Simulation summary

compound & space group & method & D(E) averaged from about 0.2 eV below to about 0.2 eV above E$_F$ [states/eV per atom] & total energy with respect to the CsCl structure type [meV per atom] \\
\hline
CuZr & Cmcm & DFT-LDA & 0.896 & -27.94 \\